Calculated properties

diamond cubic Si [Fd-3m], Te on Si's site next to interstitial O, charge +1, Cs symmetry, local vibrational mode: the 2nd highest of 2, mostly of atoms other than the defect's O by PBEsol at r2SCAN's lattice → harmonic vibrational frequency (64-site supercell, single k-point) 624 cm-1
2×1-reconstructed (100) face of germanium with one hydrogen atom chemisorbed on every dimer atom, band of the N-C stretch of CH2 bonded to C and N (mixed with the N-C stretch of CH3 bonded to N; skeletal bend at Hf bonded to Ge and three N; one mode per cell) at the reacting site after the step Ge-H* + Hf(NEtMe)4 → Ge-Hf(NEtMe)3* + HNEtMe, simulation cell of 1.3 nm² by rev-vdW-DF2 (remark: the product may have lower forms) → harmonic frequency 1147 cm-1
alpha-Al2O3 [R-3c], C on Al's site next to Hf on Al's site, charge +2, C3 symmetry, local vibrational mode: the 2nd highest of 2, mostly of atoms other than the defect's C by PBEsol at r2SCAN's lattice (remark: its lab check passed, but had no case like this) → harmonic vibrational frequency 1034 cm-1
a-SiO2 (4.1 OH/nm²), band of the O-C stretch of CH3 bonded to O (mixed with the skeletal bend at Si bonded to C and three O; Si-O stretch of O bonded to C and Si; the higher in wavenumber of 2 such; one mode per cell) at the reacting site after the step O-H* + SiPh(OMe)3 → O-SiPh(OMe)2* + MeOH, simulation cell of 1.5 nm² by r2SCAN+rVV10 (remark: such values missed their lab check in r2SCAN+rVV10; one small patch, and a learned potential made the glass; the product may have lower forms) → harmonic frequency 1106 cm-1